Crystal & Case & Functional & Remark & Result \\
\hline
the aqueous cleavage of the Si-Ge bond of SiH2(GeH3)-GeH3 (a cluster model of SiGe) by F⁻ & 4 further explicit waters, etchant at 1 mol/L, associative path & ωB97M-V/SMD//B3LYP-D4 & this method missed its lab check; the change with temperature is unreliable; ωB97M-V's barriers for Ge and SiGe are far above those from measured etch rates & ΔG‡(80 °C, largest rise from reactants or any earlier minimum) 88.0 kJ/mol; log10 of the reaction rate per bond in 1/s from the Eyring equation at 80 °C with 1 M etchant -0.1 \\
Si-C scission of Si(OH)$_{3}$-C$_{2}$H$_{5}$ by HF$_{2}$⁻ in water, modelling a low-k film before or after plasma exposure & 3 added explicit waters, c(etchant) = 1 mol/L, along the associative path & ωB97M-V/SMD//B3LYP-D4 & this method missed its lab check; the change with temperature is unreliable & ΔG‡(80 °C, largest rise from reactants or any earlier minimum) 166.4 kJ/mol; log10 of the reaction rate per bond in 1/s from the Eyring equation at 80 °C with 1 M etchant -11.7 \\
OH⁻-mediated Si–O bond scission in the SiO$_{2}$ model cluster SiF$_{3}$-OSi(OH)$_{3}$ in water & 2 added explicit waters, c(etchant) = 1 mol/L, along the associative path & ωB97M-V/SMD//B3LYP-D4 & this method missed its lab check; the change with temperature is unreliable & ΔG‡(80 °C, largest rise from reactants or any earlier minimum) 76.0 kJ/mol; log10 of the reaction rate per bond in 1/s from the Eyring equation at 80 °C with 1 M etchant 1.6 \\
HF$_{2}$⁻-induced rupture of the Si–C bond of SiF$_{3}$-CH$_{2}$CH$_{2}$SiH$_{3}$ (a molecular model of SiC or SiCO) in aqueous media & 3 added explicit waters, c(etchant) = 1 mol/L, along the associative path & ωB97M-V/SMD//B3LYP-D4 & this method missed its lab check; the change with temperature is unreliable; B3LYP-D4 and ωB97M-V disagree, so the saddle may be misplaced & ΔG‡(80 °C, largest rise from reactants or any earlier minimum) 116.4 kJ/mol; log10 of the reaction rate per bond in 1/s from the Eyring equation at 80 °C with 1 M etchant -4.4 \\
aqueous Al(NH$_{2}$)$_{2}$(NH$_{3}$)-NHAl(NH$_{2}$)$_{2}$(NH$_{3}$) + HCl reaction (Al–N cleavage, AlN cluster model) & with 3 extra waters treated explicitly, 1 mol L⁻¹ preassembled etchant, direct pathway involving no adduct & ωB97M-V/SMD//B3LYP-D4 & this method missed its lab check; the change with temperature is unreliable; the metal has fewer neighbors than in many solids, so may react far more easily than its film; the metal may hold too few waters; ωB97M-V's barriers on metals are below measured ones; forms with a further bridge, which can be much lower, were left out & ΔG‡(80 °C, largest rise from reactants or any earlier minimum) 100.6 kJ/mol; log10 of the Eyring rate constant per bond (s⁻¹) at 80 °C and 1 M preassociated etchant -2.0 \\
the aqueous cleavage of the Si-N bond of SiF3-N(SiH3)2 (a cluster model of silicon nitride) by H3PO4 & no further explicit waters, etchant at 1 mol/L, associative path & ωB97M-V/SMD//B3LYP-D4 & this method missed its lab check; the change with temperature is unreliable; ωB97M-V's Si-N barriers are far below those from measured etch rates & ΔG‡(80 °C, largest rise from reactants or any earlier minimum) 54.5 kJ/mol; log10 of the reaction rate per bond in 1/s from the Eyring equation at 80 °C with 1 M etchant 4.8; ΔG‡(160 °C, largest rise from reactants or any earlier minimum) 69.5 kJ/mol; log10 of the reaction rate per bond in 1/s from the Eyring equation at 160 °C with 1 M etchant 4.6 \\
the aqueous cleavage of the Ti-O bond of Ti(OH)F2-OTi(OH)3 (a cluster model of TiO2) by HF2⁻ & 3 further explicit waters, etchant at 1 mol/L, a path on which the metal first binds the new group & ωB97M-V/SMD//B3LYP-D4 & this method missed its lab check; the change with temperature is unreliable; the metal has fewer neighbors than in many solids, so may react far more easily than its film; the metal may hold too few waters; ωB97M-V's barriers on metals are below measured ones; forms with a further bridge, which can be much lower, were left out & ΔG‡(80 °C, largest rise from reactants or any earlier minimum) 67.3 kJ/mol; log10 of the reaction rate per bond in 1/s from the Eyring equation at 80 °C with 1 M etchant 2.9 \\
water-induced In–P bond scission in aqueous In(OH)$_{2}$(H$_{2}$O)-PH$_{2}$ (a molecular model of InP) & hydrolyzed in pure water, 6 more waters included explicitly & ωB97M-V/SMD//B3LYP-D4 & this method missed its lab check; the change with temperature is unreliable; the metal has fewer neighbors than in many solids, so may react far more easily than its film; the metal may hold too few waters; ωB97M-V's barriers on metals are below measured ones & ΔG‡(80 °C, largest rise from reactants or any earlier minimum) 96.0 kJ/mol; log10 of the Eyring rate constant per bond (s⁻¹) in pure water at 80 °C -1.3; ΔG‡(160 °C, largest rise from reactants or any earlier minimum) 104.3 kJ/mol; log10 of the Eyring rate constant per bond (s⁻¹) in pure water at 160 °C 0.4 \\
aqueous-phase scission of the titanium–oxygen bond in TiF$_{3}$-OTi(OH)$_{3}$ (a molecular model for TiO$_{2}$) by the F⁻ ion & 3 additional explicit H₂O, etchant at 1 mol L⁻¹, path starting with binding of the new group at the metal center & ωB97M-V/SMD//B3LYP-D4 & this method missed its lab check; the change with temperature is unreliable; the metal has fewer neighbors than in many solids, so may react far more easily than its film; the metal may hold too few waters; ωB97M-V's barriers on metals are below measured ones; forms with a further bridge, which can be much lower, were left out & ΔG‡(80 °C, largest rise from reactants or any earlier minimum) 62.7 kJ/mol; log10 of the reaction rate per bond in 1/s from the Eyring equation at 80 °C with 1 M etchant 3.6 \\
F⁻-induced Si–C bond scission in Si(OH)$_{3}$–CH$_{3}$ (low-k SiCOH cluster model) in aqueous solution & no explicit water beyond the model, etchant concentration 1 mol·L⁻¹, associative mechanism & ωB97M-V/SMD//B3LYP-D4 & this method missed its lab check; the change with temperature is unreliable; B3LYP-D4 and ωB97M-V disagree, so the saddle may be misplaced; with so few waters the barrier may be far off & ΔG‡(80 °C, largest rise from reactants or any earlier minimum) 113.6 kJ/mol; log10 of the reaction rate per bond in 1/s from the Eyring equation at 80 °C with 1 M etchant -3.9 \\
aqueous cleavage of the Si-C bond of Si(OH)$_{3}$-C$_{6}$H$_{5}$ (a cluster model of a low-k film, as made or after a plasma) by F⁻ & 3 added explicit waters, c(etchant) = 1 mol/L, along the associative path & ωB97M-V/SMD//B3LYP-D4 & this method missed its lab check; the change with temperature is unreliable & ΔG‡(80 °C, largest rise from reactants or any earlier minimum) 147.7 kJ/mol; log10 of the reaction rate per bond in 1/s from the Eyring equation at 80 °C with 1 M etchant -9.0 \\
the aqueous oxidation of the Si-H bond of Si(OSiH3)(SiH3)2-H (a cluster model of silicon's native oxide) by ClO⁻ & 3 further explicit waters, etchant at 1 mol/L, multistep oxidation & ωB97M-V/SMD//B3LYP-D4 & this method missed its lab check; the change with temperature is unreliable; only the oxidant's O transfer was searched, and its Cl transfer may be much faster & ΔG‡(80 °C, largest rise from reactants or any earlier minimum) 76.5 kJ/mol; log10 of the reaction rate per bond in 1/s from the Eyring equation at 80 °C with 1 M etchant 1.5 \\
aqueous cleavage of the Ge-Ge bond of GeH2-Ge on an edge of a ten-atom cage cut from germanium and capped with H, as on a (100) face (a cluster model of germanium) by HF & 3 more waters included explicitly, 1 mol dm⁻³ etchant, proceeds directly with no adduct & ωB97M-V/SMD//B3LYP-D4 & this method missed its lab check; the change with temperature is unreliable; ωB97M-V's barriers for Ge and SiGe are far above those from measured etch rates & ΔG‡(80 °C, largest rise from reactants or any earlier minimum) 173.1 kJ/mol; log10 of the reaction rate per bond in 1/s from the Eyring equation at 80 °C with 1 M etchant -12.7 \\
the aqueous cleavage of the Hf-N bond of HfF3-NH2 (a cluster model of the oxidised surface of a nitride of Hf) by HCl & 3 further explicit waters, etchant at 1 mol/L, its parts already together, a path on which the metal first binds the new group & ωB97M-V/SMD//B3LYP-D4 & this method missed its lab check; the change with temperature is unreliable; the metal has fewer neighbors than in many solids, so may react far more easily than its film; the metal may hold too few waters; ωB97M-V's barriers on metals are below measured ones & ΔG‡(80 °C, largest rise from reactants or any earlier minimum) 41.8 kJ/mol; log10 of the Eyring rate constant per bond (s⁻¹) at 80 °C and 1 M preassociated etchant 6.7 \\
OH⁻ attack on Si(SiH$_{3}$)$_{3}$-H (a cluster representing silicon) with Si–H cleavage in water & 2 added explicit waters, c(etchant) = 1 mol/L, along the associative path & ωB97M-V/SMD//B3LYP-D4 & this method missed its lab check; the change with temperature is unreliable & ΔG‡(80 °C, largest rise from reactants or any earlier minimum) 74.1 kJ/mol; log10 of the reaction rate per bond in 1/s from the Eyring equation at 80 °C with 1 M etchant 1.9 \\
the aqueous cleavage of the Si-N bond of SiF3-NHSiH3 (a cluster model of silicon nitride) by HF2⁻ & 2 further explicit waters, etchant at 1 mol/L, associative path & ωB97M-V/SMD//B3LYP-D4 & this method missed its lab check; the change with temperature is unreliable; a deeper minimum may come first, from which it would be higher; ωB97M-V's Si-N barriers are far below those from measured etch rates & ΔG‡(80 °C, largest rise from reactants or any earlier minimum) 29.3 kJ/mol; log10 of the reaction rate per bond in 1/s from the Eyring equation at 80 °C with 1 M etchant 8.5 \\